- IrNb3 (Pm-3n), (321) facet: r2SCAN work function 3.86 eV
- AlCo2Gd2 (Immm), (001) facet: r2SCAN work function 2.19 eV
- Ga2ZnAu2 (P-3m1), (01-11) facet: r2SCAN work function 4.35 eV
- Ni7Mg2 (C2/m), (13-1) facet: PBEsol work function 4.34 eV